Compound, Symmetry, Functional, Result
barium calcium niobium oxide BaCaNb₄O₁₂, P4/mmm, r²SCAN, conduction-band density-of-states effective mass 1.6 mₑ; effective density of states in the conduction band at room temperature 5.2e+19 cm^-3; energy distance from the lowest conduction band to the next 0.00 eV; effective mass (holes) 2.2 mₑ; hole density-of-states effective mass 8.4 mₑ; effective density of states in the valence band at room temperature 6.2e+20 cm^-3
ErPN2, P21/m, r²SCAN, conduction-band density-of-states effective mass 0.63 mₑ; effective density of states in the conduction band at room temperature 1.2e+19 cm^-3; energy distance from the lowest conduction band to the next 1.89 eV; effective mass (holes) 0.47 mₑ; hole density-of-states effective mass 1.5 mₑ; effective density of states in the valence band at room temperature 4.5e+19 cm^-3
sodium strontium iridium hydride NaSrIrH₆, F4̄3m, r²SCAN, conduction-band density-of-states effective mass 1.1 mₑ; effective density of states in the conduction band at room temperature 2.9e+19 cm^-3; energy distance from the lowest conduction band to the next 2.85 eV; effective mass (holes) 25 mₑ; energy spacing of the two uppermost valence bands 0.00 eV
KPuGeO₅, C2/c, r²SCAN, conduction-band density-of-states effective mass 15 mₑ; effective density of states in the conduction band at room temperature 1.4e+21 cm^-3; energy offset of the next same-spin conduction band 0.00 eV; opposite-spin CB edge relative to the overall CB minimum 0.61 eV; effective mass (holes) 3.8 mₑ; hole density-of-states effective mass 2.9 mₑ
beta-Cu2P2O7, C2/m, r²SCAN, conduction-band density-of-states effective mass 13 mₑ; effective density of states in the conduction band at room temperature 1.1e+21 cm^-3; energy offset of the next same-spin conduction band 0.00 eV; effective mass (holes) 6.5 mₑ; hole density-of-states effective mass 11 mₑ; effective density of states in the valence band at room temperature 9.3e+20 cm^-3
protactinium titanium oxide PaTiO₄, P2/c, r²SCAN, conduction-band density-of-states effective mass 5.8 mₑ; effective density of states in the conduction band at room temperature 3.5e+20 cm^-3; energy offset of the next same-spin conduction band 0.00 eV; effective mass (holes) 28 mₑ; hole density-of-states effective mass 26 mₑ; effective density of states in the valence band at room temperature 3.3e+21 cm^-3
strontium cerium plutonium nitride Sr₄Ce₃PuN₈, R3̄m, r²SCAN, conduction-band density-of-states effective mass 5.5 mₑ; effective density of states in the conduction band at room temperature 3.2e+20 cm^-3; energy offset of the next same-spin conduction band 0.00 eV; opposite-spin CB edge relative to the overall CB minimum 0.13 eV; effective mass (holes) 1.3 mₑ; hole density-of-states effective mass 1.0 mₑ
Na3Sc2V3O12, Ia-3d, r²SCAN, conduction-band density-of-states effective mass 3.7 mₑ; effective density of states in the conduction band at room temperature 1.8e+20 cm^-3; energy distance from the lowest conduction band to the next 0.00 eV; effective mass (holes) 4.1 mₑ; hole density-of-states effective mass 4.9 mₑ; effective density of states in the valence band at room temperature 2.7e+20 cm^-3
sodium lithium titanium oxide NaLi₃Ti₂O₆, C2/m, r²SCAN, conduction-band density-of-states effective mass 4.7 mₑ; effective density of states in the conduction band at room temperature 2.5e+20 cm^-3; energy distance from the lowest conduction band to the next 0.04 eV; effective mass (holes) 1.8 mₑ; hole density-of-states effective mass 3.0 mₑ; effective density of states in the valence band at room temperature 1.3e+20 cm^-3
Cs₃RbTe₂O₈, P3̄m1, r²SCAN, conduction-band density-of-states effective mass 0.60 mₑ; effective density of states in the conduction band at room temperature 1.2e+19 cm^-3; energy distance from the lowest conduction band to the next 0.83 eV; effective mass (holes) 17 mₑ; hole density-of-states effective mass 21 mₑ; effective density of states in the valence band at room temperature 2.5e+21 cm^-3
Zr2CoRhAs2, Pm, r²SCAN, conduction-band density-of-states effective mass 2.9 mₑ; effective density of states in the conduction band at room temperature 1.3e+20 cm^-3; energy distance from the lowest conduction band to the next 0.17 eV; effective mass (holes) 0.86 mₑ; hole density-of-states effective mass 1.3 mₑ; effective density of states in the valence band at room temperature 3.7e+19 cm^-3
high-temperature clinoenstatite (magnesium metasilicate), -, r²SCAN, conduction-band density-of-states effective mass 0.45 mₑ; effective density of states in the conduction band at room temperature 7.5e+18 cm^-3; energy distance from the lowest conduction band to the next 3.06 eV; effective mass (holes) 4.3 mₑ; hole density-of-states effective mass 4.5 mₑ; effective density of states in the valence band at room temperature 2.4e+20 cm^-3